First-principles data

KLiNb2S6 (R3) by DFT-LDA => volume per atom 24 Å3/atom
WTiSi2 (Pmn21), -1.2% biaxial strain in the (010) plane by DFT-LDA => volume per atom 14 Å3/atom